First-principles data

* cubic CaIn7 intermetallic (space group No. 225): r2SCAN meta-GGA 3d-projected local density of states at the Fermi level per eV per calcium atom 0.41, 5s-projected local density of states at the Fermi level per eV per indium atom 0.14, 5p-projected local density of states at the Fermi level per eV per indium atom 0.35
* orthorhombic Se (space group No. 20): r2SCAN+rVV10 energy above hull (E_hull) 39 meV/atom, E_coh 2.66 eV atom⁻¹, crystallographic density Dx 4.49 g/cm^3; vs experiment: Se (P3121): cohesive energy 227.2 kJ/mol (standard enthalpy of atomization); Se (grey, P3121): density 4.8 g/cm³ (298 K)